| compound | case | functional | remark | quadrupole coupling C_Q of ¹⁷O [MHz] |
|---|---|---|---|---|
| In-Ga-Zn oxide (amorphous, 4:2:3 metal atomic ratio) | O atom (bonded to 1 In and 2 Ga at 1.96 to 2.22 Å), defect-free, quenched sample 1 | LAK on r2SCAN geometries | such values missed their lab check; a learned potential made the glass; the sign means little, as η is near 1 | 3.23 |
| InGaZnO4 (amorphous, quench rate = 270 K/ps) | O atom (bonded to 2 In, 1 Ga and 1 Zn; 3.44 Å from the defect) at interstitial H (charge -1; as a hydroxyl; nearest metals Ga at 2.4 Å, In at 2.6 Å, In at 2.6 Å, Zn at 3.0 Å and Ga at 3.2 Å) | LAK on r2SCAN geometries | such values missed their lab check; a learned potential made the glass; it may ionize in a larger cell; metals trap two of the electrons, and in HSE06 such forms are almost never as stable as charge +1; includes a lasting rearrangement of the glass | 2.90 |